Computed values

Q: What does PBE give for orthorhombic titanium vanadium carbide Ti$_2$VC$_3$ (space group Immm, #71) (remark: doubtful: it includes the strain energy of another functional's geometry)?
A: The ΔH$_f$ is -0.7 eV per atom.